DFT results

IrLa6O12 (R-3) was studied in DFT (r2SCAN), where its compression modulus equals 130 GPa.
Measurements on MnO2 (P42/mnm) find a bulk modulus of 260 GPa (pyrolusite, isothermal). Within DFT (r2SCAN), β-MnO2 (P42/mnm) is found to have a compression modulus of 256 GPa.
Within DFT (r2SCAN), Ru2Cd2O7 (Fd-3m) is found to have a compression modulus of 181 GPa.
Ag6TlF12 (R-3) was studied in DFT (r2SCAN), where its compression modulus equals 65 GPa.
Within r²SCAN+rVV10, 1T-TiLiS2 is found to have a compression modulus of 61 GPa.
Within DFT (r2SCAN), Nb3FeBi6O18 (P1) is found to have a compression modulus of 71 GPa.
Os2MnZr3 (P4/mmm) was studied in DFT (r2SCAN), where its compression modulus equals 137 GPa.
Mg3Si4O12 (Cc) was studied in r²SCAN+rVV10, where its compression modulus equals 71 GPa.
Sn3Zr5Si (P6_3/mcm) was studied in r²SCAN+rVV10, where its compression modulus equals 120 GPa.
Within DFT (r2SCAN), PtBaSi (P2_13) is found to have a compression modulus of 81 GPa.
Within r²SCAN+U, GaSbO4 (Cmmm) is found to have a compression modulus of 210 GPa.
Ta6O (C2/m) was studied in DFT (r2SCAN), where its compression modulus equals 231 GPa.